Calculated properties

Task: estimate the PET-MAD-S 1.6 (machine-learned potential) result for Ga substituting for In in PdNi4In [F-43m] (1 in 4).
Answer: energy of substitution 0.35 eV

Task: estimate the r²SCAN result for tetragonal Nb5Cr4Fe [P4/mmm, No. 123].
Answer: length of lattice vector a 3.099 angstrom, c lattice constant 15.42 angstrom, mass per unit volume 8.164 g cm⁻³, average nearest-neighbor distance 2.676 angstrom and shortest interatomic distance 2.665 angstrom

Q: What does r²SCAN give for neutral magnesium on the hafnium site (Mg_Hf) (site 2 of 2) in tetragonal MgHf3Pd12 [P4/mmm, No. 123] (32-atom supercell)?
A: The density of electronic states g(E) within roughly 0.4 eV on either side of the Fermi level is 0.504 states/eV per atom.

Task: estimate the HSE06 result for copper on the platinum site (Cu_Pt) (3-fold site) in triclinic Pt2Pd4GeSi2 [P1, No. 1] (1-in-6 replacement) (remark: doubtful: it includes the strain energy of another functional's geometry).
Answer: energy of substitution 0.82 eV

Q: What does r²SCAN give for a (001)-oriented orthorhombic Ti2Ga surface [Cmcm, No. 63] (4.5 Å thick film)?
A: The density of electronic states g(E) within roughly 0.2 eV on either side of the Fermi level is 1.602 states/eV per atom.

Q: What does r2SCAN+SOC give for a (100)-oriented tetragonal HfCuGe2 surface [P4/nmm, No. 129] (7.5 Å thick film) (remark: doubtful: it includes the strain energy of another functional's geometry)?
A: The specific surface energy is 1.77 J m-2.

Q: What does r2SCAN+rVV10 give for a sheet of SnFBr [P21/m] (1 layer)?
A: The CBM depth below vacuum is 2.79 eV.

Task: estimate the HSE06 result for tin on the phosphorus site (Sn_P) in orthorhombic RbPS3 [Immm, No. 71] (1-in-8 replacement) (remark: doubtful).
Answer: net spin magnetization integrated over the cell 1 μ_B

Task: estimate the r²SCAN result for trigonal ordered Zr0.25Ti1.75O [P3m1, No. 156].
Answer: formation energy from the elements -1.97 eV/atom

Task: estimate the PBEsol result for a (100)-oriented orthorhombic lanthanum ytterbium oxide surface [Pnma, No. 62] (6.0 Å thick film).
Answer: specific surface energy 1.06 J m-2

Q: What does rVV10 give for nitrogen on the selenium site (N_Se) (site 2 of 4) in monoclinic BiSb3Se4Te2 [Cm, No. 8] (1-in-12 replacement)?
A: The calculated widest gap in the density of states around EF is 0.492 eV and the calculated HOMO-LUMO energy gap ΔEHL is 0.000 eV.

Task: estimate the OFR2 result for cubic NbFe3 [Pm-3m, No. 221].
Answer: net spin moment 0.75 μ_B/atom

Q: What does r²SCAN give for Sr2CuSi2O7 [P-421m]?
A: The largest on-site spin moment is 0.708 μ_B.

Task: estimate the r2SCAN+D3(BJ) result for sulfur on the selenium site (S_Se) (site 2 of 4) in monoclinic Hf2ZrSnSe8 [P2/m, No. 10] (1-in-16 replacement) (remark: doubtful: it includes the strain energy of another functional's geometry).
Answer: energy of substitution -0.40 eV

Q: What does HISS give for the (010) surface of Li2S [Pnma] (7.5 Å film)?
A: The calculated Eg (direct) is 4.335 eV.

Q: What does SevenNet-0 (machine-learned potential) give for a neutral vacancy on the palladium sublattice (V_Pd) (4-fold site) in tetragonal Ba2Pd3AgSb4 [P-4m2, No. 115] (pure-element reservoirs, 30-atom supercell)?
A: The energy of formation is 0.85 eV.

Q: What does PBEsol+DMFT give for monoclinic RuZnO4 [P2/c, No. 13]?
A: The largest lasting magnetic moment of any d shell in the paramagnetic regime is 0.689 μ_B, the largest instantaneous d-shell moment m_inst is 1.823 μ_B and the quasiparticle mass renormalization is 1.506.

Task: estimate the HSE06 result for a neutral N vacancy (site 2 of 3) in WMo4N5 [P-6m2] (40-atom cell).
Answer: density of electronic states g(E) within roughly 0.4 eV on either side of the Fermi level 0.410 states/eV per atom

Q: What does PBEsol give for tetragonal SrPd4Bi2 [I4/mcm, No. 140]?
A: The formation energy from the elements is -0.49 eV/atom.

Q: What does r²SCAN give for lead on the aluminum site (Pb_Al) (site 4 of 4) in tetragonal Al3P2As [P-4m2, No. 115] (1-in-24 replacement) (remark: doubtful)?
A: The net spin magnetization integrated over the cell is 0.110 μ_B and the largest on-site spin moment is 0.014 μ_B.

Q: What does HSE06 give for a (100)-oriented monoclinic FePt2Ni8 surface [C2/m, No. 12] (6.2 Å thick film)?
A: The calculated energy band gap is 0.00 eV.

Q: What does PBEsol give for a (100)-oriented tetragonal CaMgGa3 surface [I-4m2, No. 119] (6.3 Å thick film) (remark: doubtful: the cells may differ in a second way, such as a distortion that only some of them made, so their differences needn't come from the stated change)?
A: The E_vac − EF is 3.96 eV.

Task: estimate the PBEsol result for the (100) surface of Ti6CN2O3 [C2/m] (12.8 Å film).
Answer: specific surface energy 1.47 J m-2

Q: What does TM give for a (110)-oriented tetragonal MoRh2Zn surface [P4/mmm, No. 123] (7.9 Å thick film)?
A: The E_vac − EF is 4.75 eV.

Q: What does AK13 give for neutral gallium on the tin site (Ga_Sn) in monoclinic MgGaSnN3 [Cc, No. 9] (36-atom supercell)?
A: The calculated widest gap in the density of states around EF is 2.251 eV and the calculated HOMO-LUMO energy gap ΔEHL is 0.000 eV.

Q: What does r2SCAN+rVV10 give for a neutral W vacancy (next to 6 Se) in Ta2W2SSe7 [P3m1] (48-atom cell, from the pure elements) (remark: doubtful: it includes the strain energy of another functional's geometry)?
A: The energy of formation is 4.84 eV.

Q: What does EAM (force field) give for triclinic Ta2Mo9 [P-1, No. 2] (remark: without LO-TO splitting)?
A: The highest Γ-point phonon frequency is 258 cm^-1.

Task: estimate the rVV10 result for a neutral Te-on-Se antisite (site 4 of 6) in ZrTiSe3Te [Pm] (24-atom cell).
Answer: density of electronic states g(E) within roughly 0.4 eV on either side of the Fermi level 0.389 states/eV per atom

Q: What does WC give for rhombohedral Hf3Nb3SnSi [R-3, No. 148]?
A: The density of electronic states g(E) within roughly 0.4 eV on either side of the Fermi level is 0.997 states/eV per atom.

Task: estimate the HSE06 result for LaPdGa2Al4 [P4/mmm].
Answer: density of electronic states g(E) within roughly 0.4 eV on either side of the Fermi level 0.178 states/eV per atom

Task: estimate the PBEsol result for a (010)-oriented monoclinic ordered Tl2S0.5Se0.5 surface [C2/m, No. 12] (4.4 Å thick film).
Answer: specific surface energy 0.28 J m-2

Task: estimate the PBEsol result for a (11-20) film of SrPtAs (about 11 Å thick (on the ordered crystal's own axes)).
Answer: E_vac − EF 3.77 eV